gas-phase reaction GeCl2(OH)2 + H2O → GeCl(OH)3 + HCl by PBE0-D3(BJ)//ωB97X-D3(BJ) => ΔH_rxn at 298 K 29.7 kJ mol⁻¹
gas-phase oxidative addition of HF to PtCl2(CO)2 to form PtHCl2F(CO)2 by PBE0-D3(BJ)//ωB97X-D3(BJ) (remark: the same calculation in ωB97M-V missed its lab check on transition metals' reaction enthalpies) => ΔH_rxn at 298 K 183.0 kJ mol⁻¹
the gas-phase oxidative addition PtCl2(CO) + HBr → PtHBrCl2(CO) by ωB97M-V//ωB97X-D3(BJ) (remark: this method missed its lab check on transition metals' reaction enthalpies) => ΔH_rxn at 298 K -20.3 kJ mol⁻¹, reaction Gibbs free energy (T = 100 °C, p = 1 bar) 30.8 kJ mol⁻¹, reaction Gibbs free energy (T = 200 °C, p = 1 bar) 44.6 kJ mol⁻¹, reaction Gibbs free energy (T = 300 °C, p = 1 bar) 58.2 kJ mol⁻¹, reaction Gibbs free energy (T = 400 °C, p = 1 bar) 71.6 kJ mol⁻¹
the gas-phase protolysis BHBr2 + H2 → BH2Br + HBr by PW6B95-D3(BJ)//ωB97X-D3(BJ) => ΔH_rxn at 298 K 67.9 kJ mol⁻¹
the gas-phase abstraction ReF6 + CH3 → ReF5 + CH3F by r2SCAN-D4//ωB97X-D3(BJ) (remark: the same calculation in ωB97M-V missed its lab check on transition metals' reaction enthalpies; strong spin-orbit coupling is left out) => ΔH_rxn at 298 K -27.5 kJ mol⁻¹
the gas-phase protolysis SiH2I2 + CH3C(O)OH → SiH2IOC(CH3)(O) + HI by PBE0-D3(BJ)//ωB97X-D3(BJ) => ΔH_rxn at 298 K 1.4 kJ mol⁻¹
protolysis of CpRh(C2H4)2 by HBr in the gas phase, giving Rh(C2H4)2Br and cyclopentadiene by PBE0-D3(BJ)//ωB97X-D3(BJ) (remark: the same calculation in ωB97M-V missed its lab check on transition metals' reaction enthalpies) => ΔH_rxn at 298 K 70.0 kJ mol⁻¹
vapor-phase ligand metathesis of MoH(O)2Br with BH3 giving MoH2(O)2 and BH2Br by PW6B95-D3(BJ)//ωB97X-D3(BJ) (remark: not checked against measurements) => ΔH_rxn at 298 K 65.9 kJ mol⁻¹
vapor-phase ligand metathesis of MoH2Cl3 with SiH4 giving MoH3Cl2 and SiH3Cl by r2SCAN-D4//ωB97X-D3(BJ) (remark: not checked against measurements) => ΔH_rxn at 298 K 19.3 kJ mol⁻¹
gas-phase oxidative addition of SiH2Cl2 to RuH2(PF3)3 to form RuH3(SiHCl2)(PF3)3 by r2SCAN-D4//ωB97X-D3(BJ) (remark: the same calculation in ωB97M-V missed its lab check on transition metals' reaction enthalpies) => ΔH_rxn at 298 K -135.7 kJ mol⁻¹
the gas-phase insertion TiBr4 + SiHCl → Ti(SiHBrCl)Br3 by ωB97M-V//ωB97X-D3(BJ) (remark: this method missed its lab check on transition metals' reaction enthalpies) => ΔH_rxn at 298 K -127.1 kJ mol⁻¹, reaction Gibbs free energy (T = 100 °C, p = 1 bar) -70.2 kJ mol⁻¹, reaction Gibbs free energy (T = 200 °C, p = 1 bar) -53.8 kJ mol⁻¹, reaction Gibbs free energy (T = 300 °C, p = 1 bar) -37.3 kJ mol⁻¹, reaction Gibbs free energy (T = 400 °C, p = 1 bar) -20.8 kJ mol⁻¹
the gas-phase oxidative addition Rh(CH2CHCH2)(CO) + HBr → RhH(CH2CHCH2)Br(CO) by PW6B95-D3(BJ)//ωB97X-D3(BJ) (remark: the same calculation in ωB97M-V missed its lab check on transition metals' reaction enthalpies) => ΔH_rxn at 298 K -117.7 kJ mol⁻¹
the gas-phase protolysis SiH2ClN(CH3)2 + HCl → SiHCl2N(CH3)2 + H2 by PW6B95-D3(BJ)//ωB97X-D3(BJ) => ΔH_rxn at 298 K -89.3 kJ mol⁻¹
bimolecular gas-phase abstraction step GeH3 + RuF5 → GeH3F + RuF4 by r2SCAN-D4//ωB97X-D3(BJ) (remark: the same calculation in ωB97M-V missed its lab check on transition metals' reaction enthalpies) => ΔH_rxn at 298 K -229.7 kJ mol⁻¹
gas-phase ligand-exchange reaction YCl3 + SiH3N(CH3)2 → Y(N(CH3)2)Cl2 + SiH3Cl by ωB97M-V//ωB97X-D3(BJ) (remark: not checked against measurements) => ΔH_rxn at 298 K 68.0 kJ mol⁻¹, reaction Gibbs free energy (T = 100 °C, p = 1 bar) 70.7 kJ mol⁻¹, reaction Gibbs free energy (T = 200 °C, p = 1 bar) 71.9 kJ mol⁻¹, reaction Gibbs free energy (T = 300 °C, p = 1 bar) 73.1 kJ mol⁻¹, reaction Gibbs free energy (T = 400 °C, p = 1 bar) 74.3 kJ mol⁻¹
vapor-phase ligand metathesis of Ta(CH3)2I3 with Al(CH3)3 giving Ta(CH3)3I2 and Al(CH3)2I by r2SCAN-D4//ωB97X-D3(BJ) (remark: not checked against measurements) => ΔH_rxn at 298 K -19.0 kJ mol⁻¹
the gas-phase protolysis Al(N(CH3)2)3 + N2H4 → Al(N(CH3)2)2(NH2NH) + HN(CH3)2 by PBE0-D3(BJ)//ωB97X-D3(BJ) => ΔH_rxn at 298 K 2.8 kJ mol⁻¹
gas-phase oxidative addition Ru(PhEt) + HBr → RuH(PhEt)Br, PhEt: ethylbenzene by r2SCAN-D4//ωB97X-D3(BJ) (ωB97X-V for some structures) (remark: the same calculation in ωB97M-V missed its lab check on transition metals' reaction enthalpies) => ΔH_rxn at 298 K -280.6 kJ mol⁻¹
the gas-phase reaction MoCp2 + SiH(OSiH3)3 → MoH(Si(OSiH3)3)Cp2, second reactant: a molecular model of a hydride; surface modeled: silica by ωB97M-V//ωB97X-D3(BJ) (remark: not checked against measurements) => ΔH_rxn at 298 K -158.4 kJ mol⁻¹, reaction Gibbs free energy (T = 100 °C, p = 1 bar) -77.2 kJ mol⁻¹, reaction Gibbs free energy (T = 200 °C, p = 1 bar) -56.3 kJ mol⁻¹, reaction Gibbs free energy (T = 300 °C, p = 1 bar) -35.8 kJ mol⁻¹, reaction Gibbs free energy (T = 400 °C, p = 1 bar) -15.6 kJ mol⁻¹
bimolecular gas-phase abstraction step CH3 + SiH(CH3)3 → CH4 + Si(CH3)3 by ωB97M-V//ωB97X-D3(BJ) => ΔH_rxn at 298 K -39.0 kJ mol⁻¹, reaction Gibbs free energy (T = 100 °C, p = 1 bar) -37.6 kJ mol⁻¹, reaction Gibbs free energy (T = 200 °C, p = 1 bar) -36.9 kJ mol⁻¹, reaction Gibbs free energy (T = 300 °C, p = 1 bar) -35.9 kJ mol⁻¹, reaction Gibbs free energy (T = 400 °C, p = 1 bar) -34.7 kJ mol⁻¹
the gas-phase silylation MoCp2Cl2 + SiH4 → Mo(SiH3)Cp2Cl + HCl by PW6B95-D3(BJ)//ωB97X-D3(BJ) (remark: not checked against measurements) => ΔH_rxn at 298 K 11.4 kJ mol⁻¹
homogeneous gas reaction of IrH(PF3)3 with N2O yielding IrH(O)(PF3)3 and N2 by transfer of an oxygen atom by r2SCAN-D4//ωB97X-D3(BJ) (remark: the same calculation in ωB97M-V missed its lab check on transition metals' reaction enthalpies; a species has a lower, rearranged form; strong spin-orbit coupling is left out; a species is a high-lying triplet, not what would really form) => ΔH_rxn at 298 K -20.9 kJ mol⁻¹
the gas-phase ligand exchange Cu(P(CH3)3)(acac) + Zn(C2H5)2 → Cu(P(CH3)3)(C2H5) + Zn(C2H5)(acac), acac: acetylacetonate by ωB97M-V//ωB97X-D3(BJ) (remark: not checked against measurements) => ΔH_rxn at 298 K 7.2 kJ mol⁻¹, reaction Gibbs free energy (T = 100 °C, p = 1 bar) 5.8 kJ mol⁻¹, reaction Gibbs free energy (T = 200 °C, p = 1 bar) 5.4 kJ mol⁻¹, reaction Gibbs free energy (T = 300 °C, p = 1 bar) 5.0 kJ mol⁻¹, reaction Gibbs free energy (T = 400 °C, p = 1 bar) 4.6 kJ mol⁻¹
the gas-phase protolysis VCl4 + H2O2 → V(OOH)Cl3 + HCl by PW6B95-D3(BJ)//ωB97X-D3(BJ) (remark: the same calculation in ωB97M-V missed its lab check on transition metals' reaction enthalpies) => ΔH_rxn at 298 K -15.9 kJ mol⁻¹